Relaxed structures from a DFT study of interstitial H at the Σ3 (112)[1-10] symmetric tilt grain boundary in diamond-cubic Si

They can include metastable forms and reference structures, such as a clean host or a free molecule. Learned potentials proposed many of the starting structures, and made any amorphous part.

A periodic cell (HSi224, charge +1), relaxed in r2SCAN:
225
Lattice="11.549 9.4297 0 -3.8497 9.4297 0 0 0 31.8957" pbc="T T T"
Si -2.76 10.212 0.035
Si 0.878 10.208 0.032
Si 4.938 10.211 0.035
Si 8.577 10.207 0.032
Si 2.906 11.426 0.392
Si 10.605 11.426 0.391
Si -0.939 11.663 0.443
Si 6.759 11.661 0.442
Si 0.913 6.282 1.629
Si 4.899 6.283 1.624
Si 4.761 15.711 1.627
Si 8.748 15.713 1.624
Si -2.168 8.578 1.667
Si 0.287 8.579 1.677
Si 5.53 8.577 1.669
Si 7.985 8.578 1.677
Si -0.947 2.957 2.616
Si 2.91 3.145 2.638
Si 2.903 12.386 2.617
Si 6.758 12.571 2.636
Si -0.946 5.336 2.721
Si 2.908 5.543 2.682
Si 2.903 14.766 2.723
Si 6.756 14.968 2.677
Si 1.008 2.301 3.754
Si -2.792 9.375 3.808
Si 0.897 9.373 3.832
Si 4.909 9.374 3.811
Si 8.595 9.37 3.833
Si 0.954 11.728 3.771
Si 4.857 11.728 3.756
Si 8.653 11.725 3.768
Si 6.763 18.021 4.843
Si -0.95 6.188 4.935
Si 2.91 6.246 4.923
Si 6.75 6.187 4.936
Si 2.913 8.602 4.852
Si 6.754 15.666 4.918
Si -0.96 8.557 5.023
Si 6.739 8.556 5.029
Si 0.986 3.088 5.963
Si 0.989 5.441 6.03
Si 4.82 5.435 6.048
Si 0.978 12.511 5.986
Si 4.835 12.513 5.965
Si 8.672 12.502 5.984
Si 4.837 14.865 6.033
Si 8.667 14.857 6.038
Si -0.932 2.286 7.052
Si 2.927 9.378 7.118
Si 10.623 9.36 7.108
Si -0.955 11.724 7.078
Si 2.916 11.739 7.074
Si 6.743 11.715 7.081
Si -0.966 9.365 7.221
Si 6.733 9.357 7.23
Si 0.996 8.584 8.237
Si 8.703 8.576 8.241
Si 1.001 6.232 8.253
Si 4.827 6.216 8.276
Si -2.886 8.553 8.325
Si 4.805 8.564 8.344
Si 8.654 15.634 8.266
Si 4.836 15.66 8.251
Si -0.935 3.05 9.26
Si 2.892 3.094 9.28
Si -0.938 5.412 9.311
Si 2.943 12.549 9.273
Si 6.737 12.51 9.286
Si 2.9 5.457 9.4
Si 2.92 14.908 9.393
Si 6.735 14.874 9.398
Si 8.677 11.701 10.313
Si 1.004 11.767 10.304
Si 0.982 2.247 10.36
Si 1.047 9.433 10.425
Si 4.828 11.667 10.368
Si 8.689 9.359 10.452
Si -2.93 9.342 10.584
Si 4.817 9.333 10.609
Si -0.937 5.857 11.618
Si 2.869 6.266 11.637
Si 6.783 6.27 11.64
Si 6.7 15.692 11.63
Si 2.83 8.634 11.747
Si 6.827 8.631 11.714
Si 10.516 8.623 11.75
Si -0.864 8.997 11.72
H -0.615 7.424 11.765
Si 0.995 12.611 12.447
Si 4.835 12.406 12.55
Si 8.68 12.564 12.451
Si 0.996 2.911 12.57
Si 1.034 5.258 12.716
Si 4.828 5.499 12.676
Si 4.82 14.764 12.695
Si 8.613 14.888 12.706
Si 2.837 11.843 13.678
Si 6.826 11.822 13.686
Si 10.527 11.812 13.687
Si -0.84 11.858 13.699
Si 7.436 9.532 13.881
Si 9.899 9.529 13.897
Si -0.215 9.593 13.95
Si 2.237 9.553 13.899
Si 0.967 5.241 15.049
Si 4.832 5.417 15.026
Si 4.828 14.683 15.033
Si 8.677 14.817 15.049
Si -0.995 3.983 15.441
Si 2.857 13.437 15.436
Si 6.79 13.421 15.441
Si 2.955 4.021 15.454
Si -0.851 8.577 16.015
Si 2.802 8.581 16.002
Si 6.856 8.582 15.998
Si 10.489 8.575 16.002
Si 0.977 7.13 16.404
Si 8.671 7.124 16.411
Si -2.881 7.359 16.359
Si 4.832 7.366 16.363
Si -1.015 3.07 17.595
Si 2.971 3.079 17.598
Si -0.249 10.213 17.648
Si 2.203 10.214 17.634
Si 7.448 10.209 17.643
Si 9.9 10.208 17.636
Si 2.835 12.508 17.586
Si 6.818 12.503 17.596
Si 0.976 3.818 18.649
Si 0.976 6.217 18.602
Si 4.831 6.402 18.586
Si 4.824 13.246 18.649
Si 4.824 15.644 18.606
Si 8.679 15.83 18.586
Si 4.832 4.023 18.69
Si 8.678 13.45 18.689
Si -0.919 7.062 19.735
Si 2.877 7.062 19.722
Si 6.78 7.061 19.738
Si 6.725 16.489 19.724
Si -0.864 9.418 19.802
Si 2.827 9.416 19.775
Si 6.836 9.416 19.798
Si 10.525 9.414 19.777
Si -2.88 10.19 20.817
Si 4.821 10.189 20.816
Si 0.976 3.117 20.891
Si 4.825 12.545 20.89
Si 0.984 12.602 20.904
Si 8.682 12.601 20.903
Si 0.995 10.232 20.993
Si 8.693 10.231 20.993
Si 2.899 6.275 21.932
Si 6.749 15.703 21.933
Si -0.937 3.926 22.012
Si 2.895 3.924 21.998
Si -0.941 6.28 21.951
Si 6.758 6.28 21.953
Si 2.914 13.356 22.013
Si 6.744 13.352 21.999
Si -2.88 7.055 23.036
Si 0.989 7.071 23.044
Si 4.819 7.054 23.037
Si 4.839 16.5 23.045
Si -2.891 9.415 23.081
Si 4.808 9.414 23.08
Si 0.999 9.43 23.193
Si 8.698 9.43 23.193
Si -0.94 3.147 24.24
Si 2.897 3.135 24.218
Si -0.969 10.216 24.201
Si 6.73 10.216 24.201
Si 2.91 12.577 24.241
Si 6.747 12.565 24.219
Si 2.927 10.228 24.302
Si 10.626 10.228 24.301
Si 0.994 6.271 25.247
Si 4.813 6.266 25.243
Si 4.844 15.7 25.247
Si 8.663 15.696 25.243
Si 0.989 3.907 25.36
Si 0.969 13.329 25.35
Si 4.839 13.336 25.361
Si 8.668 13.329 25.35
Si -0.948 7.083 26.267
Si 2.906 7.123 26.316
Si 6.751 7.083 26.267
Si 6.756 16.553 26.316
Si -0.962 9.425 26.408
Si 6.737 9.424 26.408
Si 2.914 9.454 26.564
Si 10.613 9.454 26.564
Si 1.012 3.097 27.599
Si 0.947 12.525 27.592
Si 4.862 12.526 27.599
Si 8.646 12.525 27.592
Si -2.8 10.163 27.683
Si 0.903 10.162 27.658
Si 4.899 10.163 27.684
Si 8.603 10.162 27.658
Si -0.946 6.198 28.394
Si 6.753 6.197 28.394
Si 2.906 6.388 28.5
Si 6.755 15.818 28.499
Si -0.946 3.879 28.613
Si 2.906 4.029 28.634
Si 2.903 13.308 28.613
Si 6.756 13.458 28.634
Si -2.792 6.962 29.62
Si 0.903 6.96 29.618
Si 4.907 6.961 29.62
Si 4.753 16.39 29.618
Si -2.174 9.248 29.826
Si 0.29 9.249 29.818
Si 5.525 9.248 29.827
Si 7.989 9.248 29.817
Si -0.944 3.958 30.962
Si 2.906 4.112 30.971
Si 2.905 13.387 30.962
Si 6.756 13.541 30.971
Si 0.935 5.358 31.372
Si 4.877 5.358 31.371
Si 4.784 14.787 31.371
Si 8.727 14.787 31.37

A periodic cell (HSi224, charge +1), relaxed in r2SCAN:
225
Lattice="11.549 9.4297 0 -3.8497 9.4297 0 0 0 31.8957" pbc="T T T"
Si -2.776 10.246 0.085
Si 0.863 10.243 0.08
Si 4.922 10.246 0.086
Si 8.561 10.243 0.082
Si 2.89 11.46 0.441
Si 10.59 11.459 0.44
Si -0.955 11.697 0.494
Si 6.743 11.697 0.493
Si 0.901 6.315 1.677
Si 4.884 6.316 1.674
Si -2.18 8.61 1.715
Si 0.276 8.612 1.722
Si 5.516 8.61 1.716
Si 7.97 8.611 1.723
Si 4.749 15.745 1.678
Si 8.735 15.746 1.675
Si -0.958 2.988 2.665
Si 2.897 3.177 2.689
Si 2.895 5.575 2.732
Si 2.89 12.418 2.666
Si 6.745 12.606 2.688
Si 6.744 15.004 2.73
Si -0.957 5.368 2.768
Si 2.89 14.797 2.769
Si 0.996 2.331 3.805
Si 0.942 11.761 3.821
Si 4.844 11.76 3.806
Si 8.642 11.757 3.815
Si -2.801 9.406 3.857
Si 0.892 9.405 3.874
Si 4.896 9.405 3.858
Si 8.583 9.402 3.876
Si 2.904 8.632 4.902
Si 6.751 18.059 4.89
Si -0.956 6.217 4.981
Si 6.736 6.214 4.982
Si 2.898 6.276 4.974
Si 6.746 15.703 4.972
Si -0.963 8.586 5.061
Si 6.728 8.581 5.067
Si 0.976 3.117 6.014
Si 0.966 12.541 6.037
Si 4.82 12.543 6.016
Si 8.665 12.535 6.03
Si 0.98 5.468 6.083
Si 4.809 5.465 6.098
Si 4.825 14.895 6.077
Si 8.662 14.889 6.085
Si -0.944 2.337 7.117
Si 6.734 11.737 7.117
Si -0.965 11.753 7.131
Si 2.903 11.767 7.127
Si 2.919 9.407 7.168
Si 10.614 9.407 7.153
Si -0.952 9.393 7.254
Si 6.717 9.381 7.266
Si 4.813 6.244 8.327
Si 0.982 6.255 8.303
Si -2.884 8.582 8.331
Si 1 8.604 8.291
Si 8.689 8.598 8.269
Si 4.818 15.678 8.3
Si 8.673 15.662 8.312
Si 4.799 8.592 8.396
Si -0.935 3.126 9.323
Si 2.886 3.124 9.336
Si 6.725 12.521 9.321
Si 2.908 12.554 9.335
Si -0.939 5.492 9.435
Si 2.901 14.922 9.443
Si 6.737 14.879 9.402
Si 2.887 5.487 9.453
Si 0.97 2.281 10.407
Si 0.972 11.74 10.368
Si 4.813 11.7 10.415
Si 8.678 11.759 10.361
Si 1 9.397 10.499
Si 8.642 9.419 10.475
Si -2.804 9.376 10.579
Si 4.809 9.368 10.664
Si 6.725 17.963 11.433
Si -0.918 6.286 11.68
Si 2.86 6.292 11.694
Si 6.766 6.293 11.688
Si 6.715 15.632 11.652
Si -0.854 8.648 11.759
Si 2.826 8.656 11.79
Si 6.82 8.655 11.77
Si 0.966 12.627 12.495
Si 8.651 12.624 12.499
Si 0.981 2.994 12.602
Si 4.8 12.44 12.599
Si 0.968 5.359 12.74
Si 4.812 5.516 12.722
Si 4.801 14.8 12.741
Si 8.679 14.945 12.717
H 10.522 8.895 13.042
Si 2.976 2.433 13.731
Si 2.805 11.865 13.73
Si 6.796 11.886 13.732
Si 10.512 11.926 13.739
Si -0.267 9.573 13.924
Si 2.198 9.573 13.935
Si 7.359 9.588 13.958
Si 9.773 9.741 14.236
Si 0.968 5.297 15.078
Si 4.809 5.439 15.073
Si 4.807 14.723 15.082
Si 8.645 14.885 15.072
Si 2.931 4.035 15.486
Si -1.013 4.077 15.501
Si 2.838 13.468 15.483
Si 6.775 13.477 15.493
Si -0.856 8.629 16.042
Si 2.772 8.621 16.048
Si 6.813 8.619 16.074
Si 10.467 8.597 16.166
Si -2.875 7.405 16.416
Si 4.791 7.392 16.413
Si 0.956 7.168 16.457
Si 8.627 7.155 16.479
Si -1.037 3.129 17.643
Si 2.947 3.118 17.641
Si 2.812 12.547 17.636
Si 6.791 12.556 17.648
Si -0.272 10.253 17.693
Si 2.181 10.253 17.683
Si 7.407 10.258 17.711
Si 9.854 10.275 17.734
Si 4.802 6.439 18.639
Si 8.657 15.874 18.643
Si 0.957 3.86 18.701
Si 4.807 4.06 18.739
Si 0.952 6.257 18.654
Si 4.796 13.285 18.706
Si 8.653 13.495 18.744
Si 4.791 15.679 18.672
Si -0.941 7.103 19.79
Si 2.851 7.102 19.776
Si 6.747 7.102 19.797
Si -0.887 9.458 19.847
Si 2.801 9.456 19.826
Si 6.698 16.531 19.778
Si 6.805 9.457 19.864
Si 10.497 9.456 19.859
Si 0.952 0.803 20.874
Si 0.953 3.158 20.942
Si 4.79 10.229 20.876
Si 4.8 12.584 20.946
Si 0.969 10.271 21.044
Si 0.96 12.641 20.953
Si 8.658 12.643 20.959
Si 8.659 10.274 21.06
Si -0.964 6.321 22.005
Si 2.875 6.314 21.985
Si 6.731 6.32 22.01
Si 6.725 15.744 21.988
Si -0.959 3.967 22.066
Si 2.873 3.963 22.05
Si 2.888 13.395 22.067
Si 6.719 13.393 22.053
Si 0.966 7.11 23.098
Si 4.793 7.093 23.093
Si 8.664 7.11 23.099
Si -2.913 9.454 23.136
Si 4.783 9.453 23.138
Si 8.646 16.524 23.09
Si 0.976 9.469 23.245
Si 8.673 9.468 23.257
Si -0.962 3.187 24.293
Si 2.876 3.175 24.27
Si -0.99 10.255 24.255
Si 6.704 10.255 24.259
Si 2.887 12.616 24.294
Si 6.724 12.604 24.273
Si 2.902 10.267 24.356
Si 10.604 10.268 24.356
Si 0.972 6.309 25.3
Si 4.79 6.304 25.298
Si 4.822 15.739 25.301
Si 8.641 15.734 25.296
Si 0.967 3.945 25.413
Si 4.796 3.937 25.404
Si 4.816 13.375 25.414
Si 8.646 13.367 25.403
Si -0.97 7.121 26.319
Si 6.729 7.121 26.32
Si 2.884 7.161 26.37
Si 6.734 16.591 26.369
Si -0.983 9.462 26.46
Si 6.714 9.462 26.464
Si 2.892 9.492 26.617
Si 10.593 9.492 26.618
Si 0.927 12.562 27.644
Si 8.626 12.562 27.644
Si 0.992 3.133 27.65
Si -2.82 10.2 27.736
Si 0.882 10.199 27.71
Si 4.877 10.2 27.738
Si 8.582 10.199 27.71
Si 4.841 12.563 27.651
Si -0.965 6.234 28.445
Si 6.734 6.234 28.446
Si 2.886 6.424 28.552
Si 6.736 15.854 28.551
Si -0.966 3.915 28.664
Si 2.886 4.065 28.686
Si 2.883 13.345 28.664
Si 6.736 13.495 28.686
Si -2.811 6.997 29.672
Si 0.884 6.995 29.669
Si 4.888 6.997 29.672
Si 4.734 16.425 29.669
Si -2.192 9.284 29.877
Si 0.271 9.284 29.867
Si 5.506 9.284 29.879
Si 7.97 9.284 29.868
Si -0.961 3.992 31.012
Si 2.889 4.146 31.021
Si 2.888 13.422 31.013
Si 6.739 13.576 31.021
Si 0.918 5.392 31.421
Si 4.86 5.392 31.421
Si 4.767 14.822 31.421
Si 8.71 14.822 31.421

A periodic cell (HSi224, charge +1), relaxed in r2SCAN:
225
Lattice="11.549 9.4297 0 -3.8497 9.4297 0 0 0 31.8957" pbc="T T T"
Si -2.778 10.221 0.083
Si 0.86 10.218 0.081
Si 4.921 10.222 0.084
Si 8.56 10.217 0.081
Si 2.888 11.436 0.442
Si 10.588 11.436 0.441
Si -0.957 11.673 0.493
Si 6.743 11.672 0.493
Si 0.896 6.292 1.678
Si 4.881 6.292 1.673
Si -2.185 8.587 1.717
Si 0.269 8.589 1.726
Si 5.514 8.586 1.716
Si 7.968 8.587 1.725
Si 4.746 15.72 1.679
Si 8.731 15.722 1.674
Si -0.963 2.966 2.667
Si 2.891 3.154 2.689
Si 2.891 5.552 2.732
Si 2.885 12.396 2.668
Si 6.742 12.582 2.689
Si 6.741 14.981 2.733
Si -0.963 5.346 2.772
Si 2.885 14.775 2.774
Si 0.99 2.308 3.807
Si 0.935 11.737 3.822
Si 4.84 11.738 3.805
Si 8.638 11.734 3.82
Si -2.808 9.383 3.859
Si 0.88 9.382 3.881
Si 4.892 9.383 3.858
Si 8.579 9.379 3.88
Si 2.896 8.61 4.898
Si 6.746 18.038 4.898
Si -0.966 6.197 4.986
Si 6.732 6.196 4.989
Si 2.892 6.254 4.974
Si 6.742 15.681 4.976
Si -0.976 8.567 5.075
Si 6.723 8.565 5.075
Si 0.967 3.095 6.017
Si 0.958 12.519 6.039
Si 4.817 12.524 6.014
Si 8.659 12.512 6.037
Si 0.973 5.446 6.081
Si 4.801 5.443 6.101
Si 4.822 14.875 6.083
Si 8.655 14.865 6.095
Si -0.975 11.732 7.134
Si 2.899 11.746 7.121
Si 6.726 11.725 7.128
Si 10.6 11.744 7.127
Si 2.911 9.386 7.162
Si 10.605 9.381 7.163
Si -0.981 9.371 7.276
Si 6.717 9.366 7.275
Si 0.97 6.24 8.3
Si 4.806 6.221 8.332
Si 0.988 8.588 8.285
Si 8.684 8.581 8.287
Si 8.658 15.637 8.325
Si 4.819 15.662 8.303
Si -2.908 8.553 8.368
Si 4.789 8.572 8.386
Si -0.956 3.102 9.339
Si 2.878 3.099 9.344
Si 2.91 12.538 9.326
Si 6.723 12.531 9.328
Si -0.941 5.471 9.44
Si 2.899 14.902 9.441
Si 6.727 14.892 9.449
Si 2.868 5.467 9.452
Si 0.957 2.195 10.364
Si 0.974 11.72 10.353
Si 4.816 11.689 10.406
Si 8.657 11.708 10.355
Si 0.985 9.381 10.49
Si 8.675 9.367 10.496
Si -2.912 9.303 10.635
Si 4.82 9.362 10.642
Si -0.976 6.325 11.668
Si 2.906 6.336 11.674
Si 6.775 6.273 11.683
Si -0.89 8.676 11.745
Si 6.698 15.692 11.69
Si 6.812 8.637 11.754
Si 10.505 8.624 11.78
Si 2.836 8.688 11.771
H 0.969 4.191 12.198
Si 0.972 12.609 12.475
Si 8.653 12.602 12.475
Si 0.96 2.635 12.63
Si 4.812 12.412 12.593
Si 4.824 5.497 12.722
Si 4.809 14.769 12.74
Si 8.653 14.921 12.721
Si 0.965 5.664 12.806
Si -0.833 11.821 13.748
Si 2.81 11.846 13.723
Si 6.813 11.836 13.72
Si 10.455 11.811 13.748
Si -0.257 9.525 13.929
Si 7.413 9.542 13.92
Si 9.875 9.514 13.935
Si 2.207 9.554 13.932
Si 0.96 5.231 15.106
Si 4.821 5.415 15.069
Si 4.812 14.688 15.075
Si 8.652 14.838 15.068
Si -1.022 4.002 15.478
Si 2.947 4.007 15.481
Si 2.844 13.438 15.481
Si 6.777 13.431 15.48
Si -0.862 8.58 16.04
Si 2.783 8.584 16.038
Si 6.839 8.588 16.037
Si 10.475 8.577 16.045
Si -2.89 7.363 16.401
Si 4.812 7.369 16.403
Si 0.961 7.133 16.457
Si 8.653 7.129 16.454
Si -1.029 3.079 17.634
Si 2.951 3.08 17.637
Si 2.82 12.51 17.63
Si 6.802 12.511 17.634
Si -0.266 10.213 17.682
Si 2.186 10.216 17.674
Si 7.429 10.216 17.683
Si 9.883 10.215 17.674
Si 4.814 6.407 18.627
Si 4.806 15.65 18.648
Si 8.663 15.837 18.627
Si 0.959 3.822 18.693
Si 4.814 4.027 18.729
Si 0.96 6.219 18.652
Si 4.809 13.252 18.692
Si 8.661 13.457 18.729
Si -0.938 7.068 19.779
Si 2.862 7.067 19.767
Si 6.763 7.068 19.781
Si -0.88 9.424 19.84
Si 2.81 9.422 19.817
Si 6.819 9.423 19.839
Si 10.508 9.422 19.817
Si 6.708 16.497 19.765
Si 0.959 3.121 20.935
Si -2.896 10.195 20.859
Si 4.804 10.196 20.859
Si 0.966 12.607 20.945
Si 4.808 12.552 20.933
Si 8.666 12.607 20.944
Si 0.977 10.237 21.034
Si 8.676 10.237 21.035
Si 2.878 3.93 22.042
Si -0.958 6.287 21.996
Si 2.883 6.281 21.977
Si 6.74 6.287 21.997
Si 6.728 13.36 22.041
Si 6.732 15.711 21.976
Si -0.954 3.933 22.056
Si 2.896 13.363 22.055
Si 0.972 7.078 23.089
Si 4.802 7.062 23.082
Si -2.908 9.421 23.124
Si 4.791 9.422 23.124
Si 4.822 16.508 23.089
Si 8.651 16.491 23.081
Si 0.982 9.437 23.236
Si 8.681 9.437 23.236
Si -0.986 10.223 24.246
Si 6.713 10.223 24.245
Si 2.88 3.143 24.264
Si -0.957 3.155 24.284
Si 2.91 10.236 24.345
Si 10.609 10.235 24.345
Si 2.892 12.584 24.284
Si 6.73 12.573 24.262
Si 0.977 6.279 25.293
Si 4.796 6.274 25.289
Si 4.826 15.709 25.292
Si 8.646 15.704 25.289
Si 0.971 3.914 25.406
Si 0.952 13.337 25.396
Si 4.821 13.344 25.405
Si 8.651 13.337 25.396
Si -0.966 7.091 26.313
Si 6.734 7.091 26.313
Si 2.888 7.132 26.363
Si 6.738 16.561 26.362
Si -0.98 9.433 26.454
Si 6.72 9.433 26.454
Si 2.896 9.463 26.609
Si 10.596 9.463 26.609
Si 0.994 3.105 27.645
Si 0.93 12.534 27.639
Si 4.844 12.535 27.645
Si 8.629 12.534 27.639
Si -2.818 10.172 27.729
Si 0.886 10.17 27.704
Si 4.882 10.172 27.729
Si 8.585 10.17 27.704
Si -0.963 6.207 28.441
Si 6.736 6.207 28.441
Si 2.888 6.397 28.547
Si 6.738 15.827 28.547
Si -0.964 3.887 28.66
Si 2.888 4.037 28.682
Si 2.886 13.317 28.66
Si 6.738 13.467 28.682
Si -2.809 6.971 29.668
Si 0.886 6.97 29.666
Si 4.89 6.971 29.668
Si 4.735 16.399 29.666
Si -2.192 9.258 29.874
Si 0.272 9.258 29.865
Si 5.508 9.258 29.874
Si 7.972 9.258 29.865
Si -0.961 3.967 31.01
Si 2.889 4.121 31.019
Si 2.888 13.397 31.01
Si 6.739 13.55 31.019
Si 0.918 5.368 31.42
Si 4.86 5.367 31.419
Si 4.767 14.797 31.421
Si 8.709 14.797 31.419

A periodic cell (HSi224, charge +1), relaxed in r2SCAN:
225
Lattice="11.549 9.4297 0 -3.8497 9.4297 0 0 0 31.8957" pbc="T T T"
Si -2.779 10.244 0.094
Si 0.86 10.241 0.091
Si 4.92 10.244 0.094
Si 8.56 10.24 0.091
Si 2.888 11.458 0.451
Si 10.587 11.457 0.452
Si -0.958 11.694 0.503
Si 6.742 11.694 0.503
Si 0.896 6.315 1.687
Si 4.881 6.316 1.683
Si -2.185 8.61 1.724
Si 0.268 8.611 1.734
Si 5.514 8.61 1.725
Si 7.967 8.611 1.734
Si 4.745 15.745 1.687
Si 8.73 15.746 1.684
Si -0.965 2.99 2.675
Si 2.891 3.178 2.696
Si 2.89 5.575 2.74
Si 2.885 12.42 2.675
Si 6.74 12.607 2.697
Si 6.739 15.005 2.74
Si -0.964 5.37 2.78
Si 2.886 14.8 2.78
Si 0.989 2.332 3.812
Si 0.936 11.761 3.827
Si 4.839 11.762 3.813
Si 8.635 11.761 3.827
Si -2.809 9.408 3.864
Si 0.879 9.406 3.887
Si 4.89 9.408 3.866
Si 8.578 9.406 3.888
Si 2.895 8.634 4.904
Si 6.745 18.064 4.902
Si -0.968 6.222 4.992
Si 6.733 6.222 4.993
Si 2.89 6.278 4.98
Si 6.74 15.708 4.98
Si -0.978 8.591 5.079
Si 6.722 8.591 5.082
Si 0.966 3.12 6.02
Si 0.958 12.544 6.041
Si 4.817 12.55 6.022
Si 8.657 12.544 6.041
Si 0.97 5.471 6.086
Si 4.802 5.468 6.101
Si 4.822 14.901 6.087
Si 8.651 14.898 6.102
Si -0.953 2.342 7.126
Si -0.974 11.754 7.132
Si 2.897 11.771 7.125
Si 6.727 11.754 7.134
Si 2.907 9.411 7.167
Si 10.607 9.411 7.165
Si -0.984 9.396 7.277
Si 6.717 9.395 7.281
Si 4.806 6.25 8.328
Si 0.966 6.26 8.304
Si 0.983 8.608 8.284
Si 8.687 8.61 8.287
Si 4.821 15.691 8.306
Si 8.655 15.679 8.329
Si -2.911 8.598 8.384
Si 4.789 8.598 8.388
Si -0.947 3.132 9.332
Si 2.87 3.126 9.334
Si 2.903 12.56 9.331
Si 6.724 12.556 9.336
Si -0.954 5.498 9.44
Si 2.875 5.491 9.444
Si 2.899 14.927 9.435
Si 6.728 14.919 9.45
Si 0.963 11.74 10.348
Si 0.96 2.276 10.406
Si 4.811 11.706 10.405
Si 8.666 11.745 10.358
Si 0.973 9.399 10.489
Si 8.684 9.403 10.492
Si -2.898 9.373 10.644
Si 4.803 9.375 10.649
Si -0.933 6.305 11.682
Si 2.846 6.304 11.682
Si 6.776 6.302 11.676
Si -0.894 8.667 11.742
Si 6.816 8.666 11.738
Si 6.707 15.73 11.689
Si 2.814 8.667 11.762
Si 10.522 8.663 11.768
Si 0.956 12.621 12.476
Si 8.668 12.636 12.484
Si 0.958 3.016 12.588
Si 4.813 12.441 12.588
Si 0.957 5.374 12.726
Si 4.81 5.509 12.668
Si 4.813 14.8 12.727
Si 8.664 14.953 12.71
Si 2.956 2.444 13.711
Si 2.806 11.879 13.708
Si 6.817 11.88 13.708
Si 10.512 11.872 13.715
Si -0.299 9.581 13.904
Si 2.154 9.603 13.884
Si 7.462 9.602 13.874
Si 9.915 9.581 13.913
Si 4.808 5.409 15.012
Si 0.952 5.285 15.063
Si 4.817 14.714 15.064
Si 8.661 14.871 15.061
Si -1.014 4.036 15.475
Si 2.919 4.04 15.476
Si 2.848 13.472 15.473
Si 6.786 13.466 15.475
Si 4.81 7.542 16.019
Si -0.864 8.618 16.026
Si 10.477 8.617 16.029
Si 2.718 8.662 15.987
Si 6.897 8.668 15.984
Si 0.952 7.154 16.44
Si 8.659 7.155 16.44
Si -2.891 7.395 16.397
Si -1.039 3.109 17.625
Si 2.936 3.102 17.626
H 4.821 7.026 17.554
Si 2.836 12.541 17.625
Si 6.805 12.55 17.632
Si -0.271 10.237 17.681
Si 9.883 10.242 17.673
Si 2.19 10.252 17.68
Si 7.425 10.254 17.69
Si 0.945 6.238 18.638
Si 4.817 15.674 18.64
Si 8.661 15.865 18.623
Si 0.95 3.84 18.695
Si 4.816 13.278 18.699
Si 8.663 13.486 18.736
Si 4.81 3.954 18.767
Si 4.812 6.282 19.019
Si -0.942 7.091 19.784
Si 2.791 7.1 19.833
Si -0.882 9.447 19.841
Si 10.505 9.448 19.817
Si 2.816 9.456 19.826
Si 6.813 9.461 19.847
Si 6.712 16.524 19.771
Si 6.829 7.104 19.851
Si 0.951 0.787 20.865
Si 0.953 3.143 20.939
Si 4.804 10.22 20.879
Si 4.812 12.578 20.942
Si 8.678 10.264 21.043
Si 0.965 12.595 20.998
Si 8.664 12.634 20.95
Si 0.973 10.232 21.058
Si -0.962 6.308 22.002
Si 2.868 6.292 22.035
Si 6.733 15.734 21.982
Si 2.868 3.94 22.062
Si -0.956 3.954 22.067
Si 6.756 6.3 22.056
Si 2.903 13.375 22.078
Si 6.73 13.382 22.054
Si 0.953 7.091 23.128
Si 4.801 7.085 23.108
Si 8.69 7.102 23.123
Si -2.91 9.443 23.132
Si 4.791 9.445 23.143
Si 8.65 16.512 23.091
Si 8.681 9.463 23.246
Si 0.981 9.448 23.262
Si -0.958 3.177 24.296
Si 2.876 3.159 24.284
Si -0.99 10.24 24.26
Si 6.715 10.246 24.261
Si 2.894 12.601 24.307
Si 6.73 12.595 24.275
Si 2.909 10.253 24.366
Si 10.609 10.258 24.357
Si 0.971 6.293 25.325
Si 4.795 6.293 25.312
Si 4.831 15.728 25.32
Si 8.644 15.724 25.299
Si 0.967 3.93 25.426
Si 4.8 3.926 25.411
Si 4.824 13.363 25.424
Si 8.651 13.358 25.409
Si -0.973 7.112 26.333
Si 6.735 7.113 26.33
Si 2.886 7.152 26.381
Si 6.743 16.584 26.381
Si -0.982 9.453 26.469
Si 6.72 9.455 26.467
Si 2.896 9.482 26.628
Si 10.595 9.485 26.621
Si 0.993 3.123 27.664
Si -2.819 10.191 27.744
Si 0.884 10.19 27.719
Si 4.883 10.192 27.745
Si 8.585 10.191 27.717
Si 0.929 12.554 27.654
Si 4.845 12.555 27.662
Si 8.628 12.555 27.651
Si -0.966 6.226 28.458
Si 6.736 6.227 28.456
Si 2.888 6.417 28.564
Si 6.74 15.848 28.564
Si -0.966 3.908 28.675
Si 2.887 4.058 28.696
Si 2.886 13.338 28.673
Si 6.739 13.489 28.696
Si -2.81 6.991 29.685
Si 0.884 6.991 29.678
Si 4.89 6.992 29.681
Si 4.735 16.421 29.678
Si -2.193 9.279 29.888
Si 0.271 9.279 29.879
Si 5.508 9.279 29.888
Si 7.972 9.28 29.878
Si -0.962 3.988 31.023
Si 2.889 4.142 31.031
Si 2.888 13.418 31.022
Si 6.738 13.572 31.031
Si 0.917 5.389 31.432
Si 4.859 5.389 31.431
Si 4.767 14.819 31.431
Si 8.709 14.817 31.433
